The recoil ejection of SiF from the surface of Si(100)-(2×1), with one F on each dimer atom (kick 25° from the outward normal at a random open azimuth to the group SiF as a whole, which has 3 Si-Si bonds to the surface and whose Si lies 1.51 Å below the highest atom, 1.18 nm² cell at 0 K) was studied in r2SCAN molecular dynamics (remark: this method missed its lab check on differences between elements' cohesive energies; the threshold for a recoil of one of its atoms alone could be quite different), where its threshold recoil energy equals 8.62 eV and its ratio of the threshold recoil energy to the frozen-atom removal energy equals 1.38.